Calculated properties

Task: estimate the LAK on r2SCAN geometries result for an O atom (bonded to 1 Ga and 2 Zn at 1.83 to 2.04 Å) in low-density non-crystalline InGaZnO4 (mass density 5.24 g/cm³) (defect-free quenched configuration #6) (remark: such values missed their lab check; a learned potential made the glass; the sign means little, as η is near 1).
Answer: nuclear quadrupole coupling constant C_Q of ¹⁷O 4.03 MHz